Simulation summary

Formula	Case	Theory	Remark	Result
Zn in place of one Si atom 3.3 Å below the Ni/Si-terminated NiSi(010) surface	axes b < a < c	rev-vdW-DF2	-	h_Zn above the clean-surface top atomic plane -3.27 Å; off-centre displacement of the zinc atom 0.08 Å; r(Zn–nearest Ni) 2.39 Å; r(Zn–nearest Si) 2.67 Å; AIM atomic charge q_Zn 0.28 e; maximum displacement of the host atoms 0.18 Å
Zn-for-Si substitution at one site 0.3 Å below the Si-terminated C49-TiSi2(021) surface	a < c < b axis convention	rev-vdW-DF2	the real surface would probably be partly covered by its own adatoms	h_Zn above the clean-surface top atomic plane -0.29 Å; off-centre displacement of the zinc atom 0.30 Å; r(Zn–nearest Si) 2.56 Å; r(Zn–nearest Ti) 2.70 Å; AIM atomic charge q_Zn -0.07 e; maximum displacement of the host atoms 0.13 Å
single Zn-for-Si substitution in the surface plane of Ti5Si3(0001) with mixed Si/Ti termination	-	rev-vdW-DF2	-	h_Zn above the clean-surface top atomic plane 0.55 Å; off-centre displacement of the zinc atom 0.58 Å; r(Zn–nearest Ti) 2.66 Å; AIM atomic charge q_Zn -0.64 e; maximum displacement of the host atoms 0.36 Å